Simulation summary

r2SCAN run on Mo-Rh-Ir compound MoRh4Ir (space group Cmmm) finished: first-neighbor distance r(Mo–Rh) = 2.66 Å, first-neighbor distance r(Rh–Ir) = 2.66 Å